InSnTeI in No. 31 was studied in vdW-DF3-opt2, where its calculated electronic band gap equals 0.77 eV.
HgB2Se4 in No. 82 was studied in DFT-r2SCAN, where its calculated electronic band gap equals 1.28 eV.
Within DD-r²SCANH with spin-orbit coupling, Zn2PCl in No. 122 is found to have a calculated electronic band gap of 3.51 eV.
Within r²SCAN+rVV10, Zr3PSBr3 in P3m1 is found to have a calculated electronic band gap of 0.00 eV.
Within r²SCAN+rVV10, Pb3Te2I2 in R-3m is found to have a calculated electronic band gap of 1.48 eV.
SrPoF4 in No. 140 was studied in DFT-HSE06, where its calculated electronic band gap equals 2.54 eV.
Within DFT-r2SCAN, K2Ta3O4F9 in No. 187 is found to have a calculated electronic band gap of 4.16 eV.
Within GW (G₀W₀@r²SCAN), MgGa2I4 in No. 12 (start: r²SCAN) is found to have a calculated electronic band gap of 3.28 eV.
Tl2BrCl in Fm-3m was studied in DFT-HSE06, where its calculated electronic band gap equals 2.52 eV.
Te7O12F4 in No. 15 was studied in DFT-HSE06, where its calculated electronic band gap equals 4.35 eV.
YScSe4 in No. 99 was studied in optB86b-vdW, where its calculated electronic band gap equals 0.00 eV.
Within DFT-r2SCAN, RbAu3Ga2 in Pnma is found to have a calculated electronic band gap of 0.00 eV.
IrSbTe in No. 198 was studied in DD-r²SCANH with spin-orbit coupling, where its calculated electronic band gap equals 1.13 eV.
Ra2SrF6 in No. 189 was studied in DFT-HSE06, where its calculated electronic band gap equals 8.05 eV.
Ca2RuH4 in No. 139 was studied in DFT-r2SCAN, where its calculated electronic band gap equals 0.00 eV.
Within DFT-r2SCAN, Na3Hg in Fm-3m is found to have a calculated electronic band gap of 0.00 eV.
Within DFT-r2SCAN, Sr3O2(O2) in No. 8 is found to have a calculated electronic band gap of 3.79 eV.
CsRbGeF4 in No. 62 was studied in DFT-HSE06, where its calculated electronic band gap equals 4.12 eV.
Within DFT-HSE06, Mg(IO3)2 (magnesium iodate) in No. 4 is found to have a calculated electronic band gap of 5.14 eV.
half-Heusler HfCoSb in No. 216 was studied in DFT-HSE06, where its calculated electronic band gap equals 1.48 eV.
Within DFT-HSE06, KVO2F2 in No. 11 is found to have a calculated electronic band gap of 3.56 eV.
Within G0W0 with spin-orbit coupling, ordered Si3I0.5Br0.5 in No. 10 is found to have a calculated electronic band gap of 1.57 eV.
NaCu4As2 in No. 166 was studied in r²SCAN+rVV10, where its calculated electronic band gap equals 0.00 eV.
MoN2 in P63/mmc was studied in DFT-r2SCAN, where its calculated electronic band gap equals 1.20 eV.